Calculated properties

Crystal; System; Functional; Remark; Result
wurtzite ZnS doped with 33.3% Ca on the cation sites; stress-free, one quasi-random Zn32Ca16S48 cell, single domain; LDA; "not checked against measurements; uncertain, as one strain is very soft"; "d33 piezoelectric coefficient 19.5 pm/V; d31 piezoelectric coefficient -7.3 pm/V; d15 piezoelectric coefficient -13.7 pm/V"
adsorbate-free monoclinic HfO2(-111); band of the antisymmetric Hf-O stretch of O bonded to two Hf (one mode per cell) at the reacting site after the step HfCl3* → HfCl2* + Cl* (earlier: HfCl4 dissociates at its bond to Cl), 1.3 nm² cell; PBEsol; the product may have lower forms; mean length of the bonds involved in the stretch 1.939 Å